Computed values

r²SCAN predicts that a neutral N vacancy defect (VN) (site 2 of 3) in YSc5N6 (P-3m1, trigonal) (supercell size: 36 atoms) has an average outward movement of the atoms coordinating the defect site of 0.106 Å and a maximum displacement of a host atom from its unrelaxed position of 0.107 Å.

PBEsol gives the (001) surface of HfGe2 (Cmcm) (3.8 Å film) a γ_surf of 1.46 J m-2.

PBE predicts that a neutral O vacancy defect (VO) in NiO (Fm-3m, cubic) (supercell of 32 atoms, under oxygen-rich conditions) (remark: doubtful) has a formation enthalpy of 1.44 eV.

WC predicts that a (010)-oriented surface of Ti3CoPd2Ge3 (Amm2, orthorhombic) (5.7-Å-thick slab) (remark: doubtful: it includes the strain energy of another functional's geometry) has a γ_surf of 2.21 J m-2.

PBE+D3(BJ) gives a neutral Se antisite on the Te site (SeTe) in Pt3TeSe5 (P3m1, trigonal) (supercell size: 36 atoms) (remark: doubtful) a D(E) averaged from about 0.4 eV below to about 0.4 eV above EF of 0.284 states/eV per atom.

r²SCAN gives a (110)-oriented surface of fcc Ca (7.8-Å-thick slab) a work function Φ of 2.79 eV. When Ca (Fm-3m) is measured, the work function is 2.87 eV (photoelectric).

PBEsol+D3(BJ) gives a (100)-oriented surface of GaAl4P5 (I-4, tetragonal) (4.4-Å-thick slab) a computed minimum vertical band gap of 0.729 eV.

PBEsol predicts that Sn3SiC4 (P-43m) has a calculated Vickers hardness (empirical relation) of 15.40 GPa, a speed of sound (longitudinal, polycrystalline) of 6.803 km s⁻¹, a shear sound speed (polycrystalline) of 4.035 km s⁻¹ and a Debye temperature from elastic constants of 547.8 K.

PBE gives the (11-20) surface of MgScAlO4 (R3m) (8.2 Å film) a mean nearest-neighbour (NN) spacing of 1.911 Å, an extent of the slab's atomic coordinates along the surface normal of 6.872 Å and a smallest interatomic separation of 1.777 Å.

MACE-MPA-0 (machine-learned potential) gives a sheet of ScGeBiTe4 (R3m) (1 layer) (remark: doubtful: it includes the strain energy of another functional's geometry) a formation energy per atom of -0.53 eV per atom.

PBEsol gives Al at the In position (AlIn) in Na3AgIn2 (Fd-3m, cubic) (1/8 substitution) an a-axis lattice constant of 13.47 Å, an avg. dopant–NN distance (12 neighbors) of 3.098 Å and a volume change per atom of -1.373 %.

PBE+D3(BJ) predicts that 1T-HfS2 (P-3m1, trigonal) has a volume per atom of 21.5 Å^3/atom.